DFT results

Within PET-OMat-S (machine-learned potential), full-Heusler TaFe2Al in No. 225 is found to have a shear modulus (Hill average) of 140.9 GPa, a Young's modulus (Hill average) of 348.6 GPa, a Poisson's ratio (Hill average) of 0.237, a longitudinal speed of sound in a polycrystal of 6.291 km/s, a transverse speed of sound in a polycrystal of 3.695 km/s and an elastic Debye temperature of 520.5 K.

AuNiPdSn in No. 156 was studied in GGA-PBE, where its density of states within about 0.2 eV of the Fermi level equals 0.486 states/eV per atom.

Within GGA-PBE, ScNi6C2Te2 in No. 6 (+2.4% (100) biaxial strain) is found to have a density of states within about 0.4 eV of the Fermi level of 0.580 states/eV per atom.

rock-salt BaSe was studied in GGA-PBEsol, where its electron effective mass equals 0.40 m_e.

Be4PdZn in No. 216 was studied in PET-OMat-S (machine-learned potential), where its lowest optical phonon at the zone centre (negative if imaginary) equals 178.9 cm⁻¹.

Within revPBE, HfTaNb2N4 in No. 10 (under an applied pressure of 10 GPa) is found to have a density of states within about 0.2 eV of the Fermi level of 0.363 states/eV per atom.

AlB7N8 in No. 44 was studied in PBE+D3(BJ), where its lattice constant a equals 2.577 Å, its lattice constant b equals 25.95 Å, its lattice constant c equals 4.531 Å, its density equals 2.353 g/cm³, its mean distance to the nearest neighbour equals 1.477 Å and its shortest distance from B to its first shell of neighbours equals 1.331 Å.

VWS2Se2 in No. 156 was studied in PBE+D3(BJ), where its volume equals 18.2 Å³/atom.

A15 Nb3Os in No. 223 was studied in GGA-PBE, where its density of states within about 0.2 eV of the Fermi level equals 0.670 states/eV per atom.

Within Stillinger-Weber (force field), Zn2SSe in P3m1 (-1% uniaxial strain along [11-20]) is found to have an energy relative to the unstrained cell of 0.605 meV/atom and a uniaxial stress, positive in tension of -0.919 GPa.

SiO2 in C2/c (-3% uniaxial strain along [010]) was studied in HSE, where its computed band gap equals 7.57 eV. Experiment gives unstrained SiO2 (amorphous, fused silica) a band gap of 9.0 eV (298 K).

Within PBE+D3(BJ), tetragonal SnO (uniaxially strained by +1.6% along [001]) is found to have a lowest optical phonon at the zone centre (negative if imaginary) of 110.2 cm⁻¹.

YSc2AlN4 in I-4m2 was studied in PET-OMat-S+D3(BJ) (machine-learned potential) (remark: without LO-TO splitting), where its highest zone-center phonon equals 633 cm-1.

Cs2HF in R-3m was studied in GGA-PBE, where its computed smallest direct gap equals 3.448 eV.

ordered In0.5Ga0.5N in No. 115 (uniaxially strained by +3% along [110]) was studied in GFN1-xTB (tight binding), where its volume equals 15.0 Å³/atom.

A sheet of ZnO (+1.5% biaxial strain in its plane) was studied in PBE+D3, where its electron affinity equals 3.56 eV.

Within GGA-PBEsol, InAl3N3As in No. 156 (+2% (0001) biaxial strain) is found to have a lattice constant a of 3.447 Å, a lattice constant c of 11.34 Å, a density of 4.450 g/cm³, a mean distance to the nearest neighbour of 2.008 Å, a shortest distance from In to its first shell of neighbours of 2.137 Å and a longest distance from In to its first shell of neighbours of 2.221 Å.

β-MgCl2 in No. 164 was studied in LDA, where its lowest optical phonon at the zone centre (negative if imaginary) equals 164.9 cm⁻¹.

Pb2BiNbO6 in No. 25 was studied in GGA-PBEsol, where its density equals 8.070 g/cm³, its mean distance to the nearest neighbour equals 2.078 Å, its lattice constant a equals 3.904 Å, its lattice constant b equals 7.922 Å, its lattice constant c equals 5.405 Å and its mean distance from the Pb site to its 8 nearest neighbours equals 2.755 Å.

Ti4WCN4 in No. 156 was studied in LDA (remark: doubtful), where its formation energy equals -1.35 eV/atom.

Within HSE, InScAl2N4 in P3m1 (at 3 GPa) is found to have a computed smallest direct gap of 2.736 eV.

CaZrTa2O8 in No. 5 (-0.5% (100) biaxial strain) was studied in GGA-PBEsol, where its lattice constant a equals 6.817 Å, its lattice constant b equals 10.68 Å, its lattice constant c equals 4.969 Å, its density equals 7.471 g/cm³, its mean distance to the nearest neighbour equals 1.959 Å and its shortest distance from Zr to its first shell of neighbours equals 2.139 Å.

Within GGA-PBE, ZrSi2C3 in No. 156 is found to have a formation energy of -0.10 eV/atom.

Within GGA-PBEsol, Hg3SeTe2 in No. 156 (remark: doubtful) is found to have an elastic constant C44 of 12.04 GPa, a Poisson's ratio (Hill average) of 0.369, a longitudinal speed of sound in a polycrystal of 2.776 km/s, a transverse speed of sound in a polycrystal of 1.264 km/s and an elastic Debye temperature of 132.8 K.